[AM05] ordered Cd₀.₇₅Zn₀.₂₅Te₀.₇₅Se₀.₂₅ (Amm2, orthorhombic): calculated band gap = 0.75 eV
[PW91] Ge3SSeTe (Cm) (remark: doubtful: the gap is so narrow that the bands may be crossed or inverted): calculated band gap = 0.07 eV
[PBE] D1a WNi₄(001) surface, 3.6 Å thick film: calculated band gap = 0.00 eV
[PBE+D3(BJ)] BiSbSTe₂ (R3m, rhombohedral), 2D sheet, 2 layers thick: calculated band gap = 0.36 eV